Computed values

Calculations on an ordered monolayer of the amine C8H19N (R-NH2 → RNH2*, R = octyl) on clean Co(0001) (molecules packed at 3.81 per nm², 1 to a cell) with r2SCAN+rVV10 on rev-vdW-DF2 geometries (remark: this kind of calculation missed its lab check; such changes were mostly too negative) yield a Φ_coated − Φ_uncoated of -2.68 eV.
With optB88-vdW//rev-vdW-DF2, we obtain for an adsorbed layer of atomic nitrogen on MoSi2(110) (tetragonal phase, Mo/Si-terminated) (slab cell with a surface area of 1.25 nm²) (remark: not checked against measurements; the surface itself rearranges; lies above a mixture of thinner and denser layers in rev-vdW-DF2; may be far too high, as forms that rebuild the surface were set aside) a mean energy of formation per adsorbate from N2(g) at 12.8 per nm² of -0.47 eV.
With RPBE + dilute-defect thermodynamics, we obtain for Hf vacancy in Al3Hf (space group I4/mmm) (D022 structure) (remark: the same calculation in r2SCAN missed its lab check on diffusion in compounds) an E_f^eff (300 °C, stoichiometric) of 1.82 eV, an effective defect formation energy E_f,eff from the local Arrhenius slope of concentration at 300 °C, off-stoichiometric with 0.2 at.% excess Al of 0.35 eV and an effective defect formation energy E_f,eff from the local Arrhenius slope of concentration at 300 °C, off-stoichiometric with 0.2 at.% excess Hf of 2.55 eV.
With PBE0-D3(BJ)//ωB97X-D3(BJ), we obtain for the gas-phase oxidative addition Rh(MeCp) + Si2H6 → Rh(MeCp)(SiH3)2 (remark: the same calculation in ωB97M-V missed its lab check on transition metals' reaction enthalpies) a reaction enthalpy ΔHr (298 K) of -223.5 kJ mol⁻¹.